Calculated properties

| compound | symmetry | functional | rigidity modulus [GPa] | Young modulus [GPa] | transverse contraction ratio | D$_{calc}$ [g/cm^3] | K [GPa] | elastic anisotropy (universal index) | lab value |
|---|---|---|---|---|---|---|---|---|---|
| TmAg2In | Fm-3m | r²SCAN | 27.9 | 75.8 | 0.36 | 10.2 | 90.5 | 3.7 | - |
| rhombohedral ordered LaSe$_{0.5}$S$_{0.5}$ | R-3m, rhombohedral | r²SCAN+rVV10 | 39.6 | 102 | 0.29 | 6.05 | 80.2 | 2.6 | - |
| Sc4Ru5Ga | P4/mmm | r²SCAN | 67.7 | 178 | 0.32 | 7.97 | 161 | 0.15 | - |
| CrSe3 | P21/m | r²SCAN+rVV10 | 11.9 | 31.1 | 0.30 | 5.27 | 23.1 | 6.6 | - |
| cubic S$_7$Y$_8$ | Fm-3m, cubic | r²SCAN | 45.6 | 117 | 0.28 | 4.66 | 90.5 | 1.6 | - |
| triclinic C$_{12}$H$_9$ClN$_4$OS | P-1, triclinic | r²SCAN+rVV10 | 5.2 | 13.8 | 0.33 | 1.65 | 12.3 | 7.8 | - |
| orthorhombic Al$_2$MgPt | Cmcm, orthorhombic | r²SCAN | 47.3 | 124 | 0.31 | 6.61 | 105 | 0.54 | - |
| FeGdO3 perovskite | - | r²SCAN+U | 87.8 | 228 | 0.30 | 7.51 | 191 | 0.12 | density 7.531 g/cm³ (single crystal, X-ray density, X-ray diffraction), bulk modulus 182 GPa (FeGdO3-type perovskite, isothermal, from high-pressure compression) |